| crystal | functional | interfacial work of separation [J m⁻²] | smallest cross-interface atomic separation [Å] | ΔΦ (V3Sn relative to TiC) [eV] |
|---|---|---|---|---|
| Pm-3n V3Sn(100) on Fm-3m TiC(100) | r2SCAN+rVV10 | 2.90 | 1.95 | -0.910 |